Calculations on Re<sub>4</sub>S<sub>3</sub>Se<sub>5</sub> [P3m1, #156] with HSE06+D3(BJ) yield a calculated band gap of 0.00 eV. Calculations on zinc silicon nitride [I-42d, #122] (+1% biaxial strain in the (001) plane) with LDA yield a calculated band gap of 3.19 eV. Calculations on W<sub>2</sub>TiZrSi<sub>2</sub> [P4mm, #99] with PBEsol yield a calculated band gap of 0.00 eV. With DD-r²SCANH, we obtain for CsRbCl2 [P4/mmm] a calculated band gap of 8.36 eV.